{"formula": "TiRhSi", "sg": "Pnma", "case": "r2SCAN structure, axes b < a < c", "xc": "HSE06 + Boltzmann transport with a constant mean free path", "remark": "the same calculation in r2SCAN missed its lab check", "apparent carrier density from the size of the mean Hall coefficient at 295 K [×10²² cm⁻³]": 11.8, "Hall mobility at 295 K per nm of mean free path [cm²/(V s)]": 0.341}
{"formula": "L12 Zr₃In", "case": "r2SCAN structure", "xc": "PBEsol + Boltzmann transport with a constant mean free path", "remark": "the same calculation in r2SCAN missed its lab check", "apparent carrier density from the size of the mean Hall coefficient at 295 K [×10²² cm⁻³]": 2.15, "Hall mobility at 295 K per nm of mean free path [cm²/(V s)]": 1.94}
{"formula": "FeB-type titanium monosilicide", "sg": "Pnma, no. 62", "case": "r2SCAN structure, axes b < c < a", "xc": "r2SCAN + Boltzmann transport with a constant mean free path", "remark": "this method missed its lab check; the bands' parts of the mean Hall coefficient nearly cancel, so unequal scattering could change even its sign", "apparent carrier density from the size of the mean Hall coefficient at 295 K [×10²² cm⁻³]": 0.673, "Hall mobility at 295 K per nm of mean free path [cm²/(V s)]": 2.98}
{"formula": "bcc thallium", "case": "r2SCAN structure", "xc": "LAK + Boltzmann transport with a constant mean free path", "remark": "the same calculation in r2SCAN missed its lab check; the lattice has imaginary phonons at 295 K in one or more functionals", "apparent carrier density from the size of the mean Hall coefficient at 295 K [×10²² cm⁻³]": 27.0, "Hall mobility at 295 K per nm of mean free path [cm²/(V s)]": 0.237}
{"formula": "Pd5Ga3", "sg": "Pbam", "case": "r2SCAN structure, axes c < a < b", "xc": "r2SCAN + SOC + Boltzmann transport with a constant mean free path", "remark": "the same calculation in r2SCAN missed its lab check", "apparent carrier density from the size of the mean Hall coefficient at 295 K [×10²² cm⁻³]": 1.75, "Hall mobility at 295 K per nm of mean free path [cm²/(V s)]": 2.00}
{"formula": "LaCu4P3", "sg": "P4/nmm", "case": "r2SCAN structure", "xc": "LAK + Boltzmann transport with a constant mean free path", "remark": "the same calculation in r2SCAN missed its lab check", "apparent carrier density from the size of the mean Hall coefficient at 295 K [×10²² cm⁻³]": 0.542, "Hall mobility at 295 K per nm of mean free path [cm²/(V s)]": 3.38}
{"formula": "Hf₃Te₂", "sg": "I4/mmm, no. 139", "case": "r2SCAN structure", "xc": "HSE06 + Boltzmann transport with a constant mean free path", "remark": "the same calculation in r2SCAN missed its lab check; without dispersion, so weakly bound layers or chains may lie too far apart; so anisotropic that a polycrystal's value can lie far from the mean", "apparent carrier density from the size of the mean Hall coefficient at 295 K [×10²² cm⁻³]": 1.40, "Hall mobility at 295 K per nm of mean free path [cm²/(V s)]": 1.57}
{"formula": "parkerite-type Ni₃Bi₂S₂", "case": "r2SCAN structure, axes c < b < a", "xc": "LAK + Boltzmann transport with a constant mean free path", "remark": "the same calculation in r2SCAN missed its lab check", "apparent carrier density from the size of the mean Hall coefficient at 295 K [×10²² cm⁻³]": 3.51, "Hall mobility at 295 K per nm of mean free path [cm²/(V s)]": 0.820}
{"formula": "CaGaSn", "sg": "P6₃/mmc, no. 194", "case": "r2SCAN structure", "xc": "HSE06 + Boltzmann transport with a constant mean free path", "remark": "the same calculation in r2SCAN missed its lab check", "apparent carrier density from the size of the mean Hall coefficient at 295 K [×10²² cm⁻³]": 0.158, "Hall mobility at 295 K per nm of mean free path [cm²/(V s)]": 3.92}
{"formula": "La5Ru2", "sg": "C2/c", "case": "r2SCAN structure, axes b < c < a", "xc": "PBEsol + Boltzmann transport with a constant mean free path", "remark": "the same calculation in r2SCAN missed its lab check", "apparent carrier density from the size of the mean Hall coefficient at 295 K [×10²² cm⁻³]": 4.41, "Hall mobility at 295 K per nm of mean free path [cm²/(V s)]": 0.490}
{"formula": "Ba₄Bi₃", "sg": "I4̄3d, no. 220", "case": "r2SCAN structure", "xc": "r2SCAN + SOC + Boltzmann transport with a constant mean free path", "remark": "the same calculation in r2SCAN missed its lab check; without dispersion, so weakly bound layers or chains may lie too far apart", "apparent carrier density from the size of the mean Hall coefficient at 295 K [×10²² cm⁻³]": 0.235, "Hall mobility at 295 K per nm of mean free path [cm²/(V s)]": 3.35}
{"formula": "AlB2-type magnesium diboride", "sg": "P6/mmm, no. 191", "case": "r2SCAN structure", "xc": "r2SCAN + Boltzmann transport with a constant mean free path", "remark": "this method missed its lab check", "apparent carrier density from the size of the mean Hall coefficient at 295 K [×10²² cm⁻³]": 6.49, "Hall mobility at 295 K per nm of mean free path [cm²/(V s)]": 1.04}
{"formula": "Hf₃Cu₄Ge₂", "sg": "P6̄2m, no. 189", "case": "r2SCAN structure", "xc": "PBEsol + Boltzmann transport with a constant mean free path", "remark": "the same calculation in r2SCAN missed its lab check", "apparent carrier density from the size of the mean Hall coefficient at 295 K [×10²² cm⁻³]": 1.11, "Hall mobility at 295 K per nm of mean free path [cm²/(V s)]": 1.90}
{"formula": "CaPtSi", "sg": "P2₁/c, no. 14", "case": "r2SCAN structure, axes b < a < c", "xc": "r2SCAN + SOC + Boltzmann transport with a constant mean free path", "remark": "the same calculation in r2SCAN missed its lab check", "apparent carrier density from the size of the mean Hall coefficient at 295 K [×10²² cm⁻³]": 2.27, "Hall mobility at 295 K per nm of mean free path [cm²/(V s)]": 0.702}
{"formula": "antiperovskite La₃InN", "sg": "Pm3̄m, no. 221", "case": "r2SCAN structure", "xc": "PBEsol + Boltzmann transport with a constant mean free path", "remark": "the same calculation in r2SCAN missed its lab check; without dispersion, so weakly bound layers or chains may lie too far apart", "apparent carrier density from the size of the mean Hall coefficient at 295 K [×10²² cm⁻³]": 46.5, "Hall mobility at 295 K per nm of mean free path [cm²/(V s)]": 0.0637}
{"formula": "ScNiSn", "sg": "P6̄2m, no. 189", "case": "r2SCAN structure", "xc": "LAK + Boltzmann transport with a constant mean free path", "remark": "the same calculation in r2SCAN missed its lab check; so anisotropic that a polycrystal's value can lie far from the mean; numerically unsure, as it hardly conducts in one direction", "apparent carrier density from the size of the mean Hall coefficient at 295 K [×10²² cm⁻³]": 0.310}